Task: estimate the DFT (r2SCAN) result for A15 Nb3Te.
Answer: shear modulus μ 93 GPa and Young's modulus (Y) 237 GPa

Q: What does DFT (r2SCAN) give for tetragonal AlMn2 in I4/mmm?
A: The shear modulus μ is 76 GPa and the Young's modulus (Y) is 176 GPa.

Q: What does DFT (r2SCAN) give for trigonal Ga2Fe6Nb3Zr in P3m1?
A: The shear modulus μ is 84 GPa and the Young's modulus (Y) is 214 GPa.

Q: What does DFT (r2SCAN) give for trigonal BeFe3Si2 in P-3m1?
A: The shear modulus μ is 144.3 GPa and the Young's modulus (Y) is 358 GPa.

Task: estimate the DFT (r2SCAN) result for monoclinic V6SiC3 in P2_1/m.
Answer: shear modulus μ 123 GPa and Young's modulus (Y) 316 GPa

Task: estimate the DFT (r2SCAN) result for VNi5Si3 in Pnma.
Answer: shear modulus μ 65.6 GPa and Young's modulus (Y) 177 GPa

Q: What does r2SCAN+U give for monoclinic W2BaO6 in C2/m?
A: The shear modulus μ is 32 GPa and the Young's modulus (Y) is 87 GPa.

Q: What does DFT (r2SCAN) give for BaVO3 in P63/mmc?
A: The shear modulus μ is 73 GPa and the Young's modulus (Y) is 186 GPa.